## the reaction Rh(CH2CHCHCH2)(Cp)* → Rh(cyclo[CCHCHCHCH])(CH2CHCHCH2)* + H* on Rh(111) precovered with 5.7 NH per nm², 1.57 nm² cell
harmonic transition-state theory on optB88-vdW//rev-vdW-DF2 results
remark: the same calculation in rev-vdW-DF2 missed its lab check on clean surfaces' barriers; an adsorbate's ring lies on the surface, and has nearly left its metal; an adsorbed state may be short-lived; may be too fast, as any rise to the separated fragments isn't counted
log10 of the forward rate constant in s⁻¹ at 200 °C: 8.5
log10 of the forward rate constant in s⁻¹ at 300 °C: 9.3
log10 of the forward rate constant in s⁻¹ at 400 °C: 9.9

## gas-phase protolysis Al(CH3CH(CH3)O)(CH3)2 + N2H4 → Al(CH3CH(CH3)O)(NH2NH)(CH3) + CH4
transition-state theory with Eckart tunneling on ωB97M-V//ωB97X-D3(BJ) results
remark: this method missed its lab check on rates
base-10 logarithm of the limiting high-pressure rate constant k∞ in cm³ molecule⁻¹ s⁻¹ at 100 °C: -18.6
base-10 logarithm of the limiting high-pressure rate constant k∞ in cm³ molecule⁻¹ s⁻¹ at 200 °C: -18.0
base-10 logarithm of the limiting high-pressure rate constant k∞ in cm³ molecule⁻¹ s⁻¹ at 300 °C: -17.5
base-10 logarithm of the limiting high-pressure rate constant k∞ in cm³ molecule⁻¹ s⁻¹ at 400 °C: -17.1